Computed values

According to AM05+SOC, Al2CoRh3Ni2 (Fmmm) has a mean density of states in a window of roughly ±0.4 eV centred on E_F of 1.105 states/eV per atom, a largest on-site spin moment of 1.230 μ_B and a maximum on-site orbital magnetic moment (absolute value) of 0.051 μ_B.

According to optB88-vdW, La4Cu2AuGe (Pmm2) has a mean density of states in a window of roughly ±0.4 eV centred on E_F of 1.051 states/eV per atom.

According to r2SCAN meta-GGA, CrIr2Zn (Cmmm) has a mean density of states in a window of roughly ±0.4 eV centred on E_F of 0.682 states/eV per atom and a highest Γ-point phonon frequency of the simulation cell of 298.5 cm-1.

According to DFT-LDA, Au1 Cu1 Pd8 (Cmmm, no. 65) has a mean density of states in a window of roughly ±0.4 eV centred on E_F of 1.441 states/eV per atom.